Compound  System  Theory  Remark  min E<sub>seg</sub> vs. substitutional solute in bulk Mo (E<sub>seg</sub> < 0: segregation favored) [eV]
Cl solute at the Σ5(310)[001] STGB in bcc Mo  1 solute atom per 0.78 nm²  DFT-PBEsol  the same calculation in r2SCAN missed its lab check  -1.56